Computed values

1. La$_{2}$AgIn$_{8}$ (P4/mmm, No. 123), Cd$_\text{i}$: r²SCAN binding energy of a single interstitial Cd atom -0.08 eV, effective volume of one added cadmium atom 19.5 Å^3, net spin moment change of the simulation cell after inserting one cadmium atom 0.00 μ_B